At the SevenNet-0 (machine-learned potential) level, CeNI (space group P4/nmm) (remark: doubtful: it includes the strain energy of another functional's geometry) shows a formation energy from the elements of -1.67 eV/atom.